DFT results

compound; symmetry; system; theory; result
ordered In0.25Al0.75P0.25Sb0.75; #160; -3% [11-20] uniaxial strain, lateral dimensions fixed; DFT (r2SCAN); lowest optical-branch frequency at the BZ center (negative for an imaginary mode) 40.75 cm^-1
Ca2ZrO4; Pbam; -; SevenNet-l3i5 (machine-learned potential); B_0 121 GPa